crystal; space group; system; functional; remark; isotropic ¹¹⁵In hyperfine coupling a [MHz]; axial ¹¹⁵In hyperfine coupling b (A∥ = a + 2b) [MHz]
bixbyite In2O3; Ia-3; interstitial N, charge +2, spin 1/2, about C1 symmetry, nucleus: In with 5 O at 2.11 to 2.16 Å, 3.28 Å from the atom with the most spin; DD-PBE0 on HSE06 geometries; the isotropic part lacks core polarization; 40.8; 2.63